DFT results

We ran PBEsol on neutral antisite Cu on the Co sublattice (CuCo) in Y$_5$Co$_2$Cu (Fmmm, No. 69) (32 atoms per supercell, pure elements as reference) (remark: doubtful: it relaxed to a cell whose proportions differ from the given one's by over 8%) and found that its defect formation energy is 0.20 eV.
We ran PBEsol on a neutral Ti vacancy in TiRuSi (Pnma) (24-atom cell, from the pure elements) and found that its defect formation energy is 4.05 eV.
When a neutral Se monovacancy (VSe) (site 8 of 8) in Pb$_4$Cd$_3$SnSe$_8$ (Pm, No. 6) (32 atoms per supercell, pure elements as reference) is calculated with r²SCAN, the defect formation energy is 2.24 eV.
We ran SevenNet-0 (machine-learned potential) on a neutral N vacancy (site 3 of 8) in In2GaAl5N8 (Cm) (32-atom cell, from the pure elements) and found that its defect formation energy is 4.28 eV.
When a neutral Ga vacancy (site 2 of 2) in MgAg5Ga6 (C2/m) (36-atom cell, from the pure elements) is calculated with PET-OMAD-S (machine-learned potential), the defect formation energy is 0.35 eV.
We ran PBEsol on a neutral Ge vacancy in Sc4GeS2 (P21/m) (28-atom cell, from the pure elements) and found that its defect formation energy is 2.79 eV.
We ran LDA on a neutral Tl monovacancy (VTl) in Fr$_2$TlTaO$_4$ (Imm2, No. 44) (32 atoms per supercell, pure elements as reference) (remark: doubtful: it includes the strain energy of another functional's geometry) and found that its defect formation energy is 1.82 eV.
We ran HSE06 on a neutral Al vacancy (site 2 of 2) in Co2NiCuAl4 (Amm2) (32-atom cell, from the pure elements) (remark: doubtful: it includes the strain energy of another functional's geometry) and found that its defect formation energy is 2.86 eV.
We ran PET-MAD-S 1.6 (machine-learned potential) on a neutral Ir monovacancy (VIr) (4-fold site) in LaIr$_2$Ga$_2$ (P4/nmm, No. 129) (30 atoms per supercell, pure elements as reference) and found that its defect formation energy is 1.10 eV.
We ran PET-MAD-S 1.6 (machine-learned potential) on a neutral Mo monovacancy (VMo) (site 1 of 2) in ordered W$_{0.2}$Mo$_{0.8}$N (P$\bar{6}$m2, No. 187) (40 atoms per supercell, pure elements as reference) and found that its defect formation energy is -0.76 eV.
We ran HSE06 on a neutral Sr monovacancy (VSr) in SrCuInS$_3$ (Cmcm, No. 63) (36 atoms per supercell, pure elements as reference) (remark: doubtful: it includes the strain energy of another functional's geometry) and found that its defect formation energy is 6.41 eV.
We ran PBEsol on a neutral Zr vacancy (site 3 of 4) in Zr7CN6 (C2/m) (42-atom cell, from the pure elements) and found that its defect formation energy is 3.60 eV.
We ran TM on neutral interstitial O (O$_{i}$) in ordered Ti$_2$Ga$_{0.5}$Al$_{0.5}$N (P$\bar{6}$m2, No. 187) (32 atoms per supercell, pure elements as reference) (remark: doubtful: it includes the strain energy of another functional's geometry) and found that its defect formation energy is -3.14 eV.
We ran MACE-MPA-0 (machine-learned potential) on a neutral Al monovacancy (VAl) (site 1 of 4) in InAl$_2$N$_2$As (Cm, No. 8) (36 atoms per supercell, pure elements as reference) (remark: doubtful: a label or description may not fit the structure that was computed) and found that its defect formation energy is 2.75 eV.
When a neutral Si monovacancy (VSi) in Pd$_5$Si (Cmcm, No. 63) (36-atom supercell, Si-rich conditions) is calculated with HSE06 (remark: doubtful: it includes the strain energy of another functional's geometry), the defect formation energy is 2.76 eV.
When a neutral Ni monovacancy (VNi) in Hf$_2$NiSi$_2$ (C2/m, No. 12) (30 atoms per supercell, pure elements as reference) is calculated with r²SCAN, the defect formation energy is 1.96 eV.